With rVV10, we obtain for Bi substituting for Cu in CuMnBr6 (C2/m) (1 in 4) (remark: doubtful: the cells may differ in a second way, such as a distortion that only some of them made, so their differences needn't come from the stated change) a density of states within about 0.4 eV of the Fermi level of 0.483 states/eV per atom and a spin polarisation near the Fermi level of 42.76 %.